When an O atom (bonded to 1 Ga and 3 Zn; to 1 Ga and 2 Zn without the defect; 3.57 Å from the defect) at an O vacancy holding one H (charge +1; as H on metal; the missing O was bonded to 2 Ga and 1 Zn; nearest metals Zn at 2.0 Å, Ga at 2.5 Å, Ga at 3.3 Å, In at 3.6 Å and In at 3.7 Å) in amorphous InGaZnO4 of low density (4.75 g/cm³) is calculated with r²SCAN (remark: such values missed their lab check; a learned potential made the glass; includes a lasting rearrangement of the glass; the sign means little, as η is near 1), the quadrupole coupling C_Q of ¹⁷O is 3.73 MHz and the field-gradient asymmetry η is 0.98.